Computed values

BaSn3, (0001)-cut slab, t ≈ 8 Å, outermost Sn atoms replaced with Ga
functional: PBEsol
work function: 2.5 eV

Nb3TiC2Ge2 (space group P3m1, no. 156), (11-20) face, thickness t = 7.9 Å
functional: r2SCAN+SOC
work function: 3.9 eV

LuNi (space group Pnma, no. 62), (010) face, thickness t = 8.0 Å
functional: SOGGA
work function: 3.7 eV

ZrAl2Si (space group I4/mmm, no. 139), (100) face, thickness t = 5.7 Å
functional: r2SCAN+rVV10
work function: 4.6 eV

Cr2As (space group P4/nmm), (001) surface, 6.2 Å film
functional: PBEsol
remark: doubtful
work function: 4.1 eV

NiSbTe (space group P213), (110) surface, 8.9 Å film
functional: PBEsol
work function: 4.5 eV

YNi2Cu4, (101)-cut slab, thickness: approx. 8 Å, indexing: ordered cell, substitution: Pd for outermost Cu
functional: r2SCAN
work function: 4.7 eV

neptunium diarsenide (space group P4/nmm, no. 129), (100) face, thickness t = 9.8 Å
functional: r2SCAN
work function: 4.1 eV

NbCr2Se6 (space group C2/m), sheet, 2 layers
functional: rVV10
work function: 5.6 eV

ScZrPtPd, (110)-cut slab, t ≈ 9 Å, outermost Pd atoms replaced with Cu
functional: N12
work function: 3.2 eV

MoCr2 (space group P6_3/mmc, no. 194), (10-10) face, thickness t = 4.1 Å
functional: r2SCAN
work function: 4.5 eV

Pt4In (space group I4/m, no. 87), (100) face, thickness t = 12.5 Å
functional: mBEEF
work function: 5.2 eV

MnPdS2 (space group R-3m), (10-10) surface, 4.5 Å film
functional: HSE06
remark: doubtful
work function: 4.9 eV

IrGa2 (space group P-62m, no. 189), (10-10) face, thickness t = 6.1 Å
functional: PBEsol
work function: 4.8 eV

gallium monoxide, (110)-cut slab, film thickness ~9 Å
functional: PBEsol
work function: 5.2 eV

Au4Cu4In (space group I4/m, no. 87), (100) face, thickness t = 16.1 Å
functional: HSE06
work function: 4.4 eV

Ti2BN (space group Cmcm, no. 63), (001) face, thickness t = 9.0 Å
functional: PBEsol
work function: 3.4 eV

ScPd6Sn2 (space group P-62m), (10-10) surface, 19.4 Å film
functional: SCAN+rVV10
work function: 4.8 eV

HfTi3P2 (space group I4mm, no. 107), (100) face, thickness t = 5.4 Å
functional: HSE06
work function: 3.7 eV

TiIrCuAl (space group F-43m, no. 216), (110) face, thickness t = 4.3 Å
functional: HSE06
work function: 4.3 eV

AuAg2In (space group I4/mmm, no. 139), (100) face, thickness t = 4.1 Å
functional: HSE06
remark: doubtful
work function: 4.2 eV

Rh3Al4 (space group R-3m), (0001) surface, 13.4 Å film
functional: r2SCAN+D3(BJ)-ATM
work function: 4.5 eV

Ba2Sr3Pd (space group Immm, no. 71), (100) face, thickness t = 8.8 Å
functional: PBEsol
work function: 2.5 eV

RuFeSi (space group Cmcm), (100) surface, 3.8 Å film
functional: HSE06
remark: doubtful
work function: 5.2 eV